free-standing rutile (P42/mnm) TiO2(001) slab with 10 cation layers, 2×2 cell, 2 × (3 O replaced by 2 N) on each face per 84 Å² cell by r2SCAN+rVV10 (remark: not checked against measurements) → mean bond length of O bound to 3 cations (at the face with the lower vacuum level) 2.01 Å, mean Bader charge of O bound to 3 cations (at the face with the lower vacuum level) -1.21 e
a free-standing (210) film of 8 cation layers cut from antipolar orthorhombic (Pbca) ZrO2, indexed on a 10.1 × 5.3 × 5.1 Å cell, with 3 H2O taken up on each face per 74 Å² cell by r2SCAN+rVV10 (remark: not checked against measurements) → mean bond length of O bound to 3 cations (at the surface) 2.11 Å, mean Bader charge of O bound to 3 cations (at the surface) -1.32 e, mean bond length of OH bound to 1 cation (at the surface) 1.99 Å, mean Bader charge of OH bound to 1 cation (at the surface) -0.67 e, mean bond length of OH bound to 2 cations (at the surface) 2.20 Å, mean Bader charge of OH bound to 2 cations (at the surface) -0.70 e